First-principles data

crystal & symmetry & theory & remark & result \\
\hline
Al$_{3}$PAsSb & #21 & r2SCAN meta-GGA & - & atomic volume 24.1 A^3/atom \\
Sr$_{2}$ZnAl$_{3}$ & #8 & DFT (PBEsol) & without LO-TO splitting & highest-frequency Γ mode without LO–TO splitting 298 cm⁻¹ \\
CaZnGe2 & R-3m & HSE06 hybrid DFT & - & near-Fermi-level density of states (DOS, window half-width ≈ 0.2 eV) 0.414 states/eV per atom \\
Ge3SSeTe4 & P3m1 & BEEF-vdW & doubtful: it relaxed to a cell whose proportions differ from the given one's by over 8% & E$_{f}$ 0.04 eV/atom \\